First-principles data

TASK on r2SCAN geometries run on C (Fd-3m), twin lamella with a thickness of 3d (d = interplanar spacing) on (111), both faces together, repeated every 49 Å (remark: not checked against measurements; a shift away from the gap comes only from the repetition) finished: calculated bandgap narrowing = -0.008 eV, valence band maximum relative to that of the perfect crystal = 0.035 eV, CBM shift relative to the perfect crystal = 0.043 eV
RPBE//rev-vdW-DF2 run on SiF adlayer on the Si-terminated TaSi2(10-12) surface, 1.53 nm² cell (remark: not checked against measurements; the surface itself rearranges) finished: average formation energy ΔE_form per adsorbed species at 11.8 adsorbates/nm², with gaseous HF, SiH4 and H2 as references = -0.74 eV, average formation energy ΔE_form per adsorbed species at 13.1 adsorbates/nm², with gaseous HF, SiH4 and H2 as references = -0.63 eV
vdW-DF2 run on GaMe3 adsorbed on bare Ir(111), coverage 0.98 per nm², intact (remark: the same calculation in r2SCAN+rVV10 missed its lab check; at best metastable, as a reacted form is lower in r2SCAN+rVV10) finished: ΔE_ads (negative means binding) = -0.51 eV
optB88-vdW//rev-vdW-DF2 run on Si2H6* → SiH3SiH2* + H* on Si-terminated CoSi2(111) with 16.1 Si/nm² preadsorbed, 1.12 nm² cell (remark: the same calculation in rev-vdW-DF2 missed its lab check on clean surfaces' barriers) finished: activation energy from the adsorbed reactant = 0.64 eV, reverse activation energy relative to the separately adsorbed products = 1.57 eV, transition-state energy relative to the gas-phase reactant = 0.22 eV
LAK on r2SCAN geometries run on amorphous In-Ga mixed oxide with a molar In-to-Ga ratio of 1:1, Ga atom (bonded to 4 O at 1.82 to 1.87 Å) (the 2nd highest in coupling of 3 such), defect-free, quenched sample 4 (remark: such values missed their lab check; a learned potential made the glass) finished: ⁷¹Ga NMR quadrupolar coupling parameter C_Q = 16.1 MHz
ωB97X-D3(BJ) run on gaseous GeBr3I⁻, doublet, anion of: tribromoiodogermane finished: shortest centre–ligand Ge–Br bond distance = 2.380 Å, longest center-to-ligand Ge–Br distance = 2.460 Å, Ge-I internuclear distance = 2.754 Å, minimum bond angle θ(Br–Ge–Br) = 102 deg, max. bond angle Br-Ge-Br = 103 deg, smallest Br–Ge–I valence angle = 106 deg
detailed balance with unit sticking on r2SCAN+rVV10//rev-vdW-DF2 run on H2O2(ads) on Rh(111) (remark: the same calculation in rev-vdW-DF2 missed its lab check on binding energies; some starts fell apart, so it may be short-lived; the slab's lower magnetic state isn't used) finished: log10 of the desorption rate constant in s⁻¹ at 200 °C = 7.4, log10 of the desorption rate constant in s⁻¹ at 300 °C = 8.8, log10 of the desorption rate constant in s⁻¹ at 400 °C = 9.7
r²SCAN run on V_O–H complex near the a-Al2O3/a-InGaZnO4 interface, 2.0 Å into the amorphous Al2O3 from interface 1 (remark: one site in one model; a lower structure may be missing; the passivant doesn't stay bonded at the defect; includes a wider rearrangement of the stack; its depth differs with its charge; not checked against measurements) finished: binding energy relative to interstitial H 5.2 Å into amorphous Al2O3, bound positive, Fermi level at the amorphous InGaZnO4 valence band edge = 1.56 eV, H dissociation energy to interstitial H 5.2 Å into a-Al2O3, EF at the CBM of a-InGaZnO4 = 1.56 eV
r2SCAN+rVV10 run on wurtzite Al0.67Sc0.33N with Be on 18.8% of the cation sites and compensating vacancies on 6.25% of the N sites, stress-free, one quasi-random Al23Sc16Be9N45 cell, single domain finished: clamped-ion piezoelectric coefficient e33 = -0.26 C m⁻², e33 (internal-strain contribution) = 2.97 C m⁻², clamped-ion elastic stiffness C33 = 331 GPa
scalar-relativistic CCSD(T) run on an isolated pair of neutral Sr and Hg atoms, lowest electronic state found, spin-unrestricted (remark: unlike r2SCAN's) finished: number of excess majority-spin electrons at a distance of 0.6 Å = 2, number of excess majority-spin electrons at a distance of 2.4 Å = 0.00
r2SCAN+rVV10 run on wurtzite CdSe (P6_3mc), Mg interstitial (Mg_i) finished: Mg–Se nearest-neighbour bond length for charge +2 = 2.74 Å
r²SCAN run on TiB2 (P6/mmm), Ag migration by the vacancy mechanism, on Ti's site, paired with a vacancy of Ti finished: Bader charge on Ag at the saddle point = 0.11 e, magnetic moment of Ag at the transition state = 0.0 Bohr magnetons, saddle-point relaxation volume = 9.3 Å^3, d_min(Ag-B) at the TS = 2.28 Å, d_min(Ag-Ti) at the TS = 2.61 Å
optB88-vdW//r2SCAN+rVV10 run on amorphous SiO2 with 4.1 OH/nm², reaction MoF6 → MoF5* + F* at a full inhibitor layer of ethanol (bound by EtOH + OH* → C2H5O* + H2O; 3.4 per nm²), 1.45 nm² cell (remark: not checked against measurements; one patch of a glass that a learned potential made; the slab has a lower form) finished: TS energy relative to separated reactants = 0.36 eV, activation barrier from the adsorbed state = 0.86 eV, reaction energy from the separated reactants to the adsorbed products = -0.14 eV
HSE06 ΔSCF on r2SCAN geometries run on amorphous InGaZnO4 of low density (5.53 g/cm³), Ga atom (with a share of the trapped electrons; neighbours O at 1.87, 1.92 and 1.93 Å; nearest metal Zn at 2.34 Å; 3.14 Å from the defect) at interstitial H (charge -1; as a hydroxyl; nearest metals In at 2.5 Å, Ga at 2.6 Å, In at 2.8 Å, In at 2.8 Å and Zn at 2.9 Å) (remark: not checked against measurements; a learned potential made the glass; it may ionize in a larger cell; metals trap two of the electrons, and in HSE06 such forms are almost never as stable as charge +1; without the cell's charged background, about 0.2 eV higher per unit of positive charge) finished: Ga 2p core-level shift (CLS) from the mean Ga binding energy in the pristine film = -0.83 eV
r2SCAN+rVV10 run on Ru (0001), bare, reaction [C5H14NSi]* + Ti(NMe2)4 → NMe2* + [C5H14NSi]Ti(NMe2)3* (Ti(NMe2)4 = tetrakis(dimethylamido)titanium) at a full inhibitor layer of (dimethylamino)trimethylsilane (bound by SiMe3(NMe2) → SiC5H14N* + ½ H2; 1.9 per nm²), 1.57 nm² cell (remark: not checked against measurements) finished: reaction energy from the separated reactants to the adsorbed products = 0.10 eV
rev-vdW-DF2 on r2SCAN+rVV10 geometries run on isolated In atom on a suspended pristine 1H-MoSe2 monolayer (remark: not checked against measurements) finished: trans-sheet penetration energy barrier measured from the as-landed position = 4.99 eV